PBEsol gives NiAs-type FeTe (+1% uniaxial strain along [0001], other dimensions held) a net magnetic moment of 0.77 μB/atom.
r2SCAN gives Pb2ZrRuO6 (space group Fm-3m) a net magnetic moment of 0.20 μB/atom.